Simulation summary

crystal; system; functional; remark; ¹⁷O quadrupolar coupling constant C_Q [MHz]; EFG tensor asymmetry
InGaZnO4 (amorphous, low density, 4.75 g/cm³); "O atom (bonded to 3 In; 3.05 Å from the defect) at an O vacancy (charge 0; the missing O was bonded to 3 In; nearest metals In at 1.9 Å, In at 2.0 Å, In at 3.0 Å, Zn at 3.3 Å and In at 3.6 Å)"; DFT-r2SCAN; "such values missed their lab check; a learned potential made the glass"; 4.19; 0.86